First-principles data

Experiment gives K2SnBr6 (phase not stated) a density of 3.783 g/cm³. tetragonal K2SnBr6 (space group P4/mnc) was studied in PBE, where its unit-cell edge length a equals 7.551 Å, its cell length c equals 11.21 Å, its crystal density equals 3.514 g/cc, its average distance from each atom to its closest neighbor equals 2.842 Å and its smallest separation between any tin atom and another atom equals 2.651 Å.

Al4TeSe2S (space group P3, #143) ((0001) in-plane biaxial strain of +1%) was studied in PBE+D3(BJ), where its unit-cell edge length a equals 6.582 Å, its cell length c equals 16.37 Å, its crystal density equals 3.452 g/cc, its average distance from each atom to its closest neighbor equals 2.441 Å, its minimum distance from S to its nearest neighbors equals 2.304 Å and its longest center-to-vertex distance in the S coordination polyhedron equals 2.346 Å.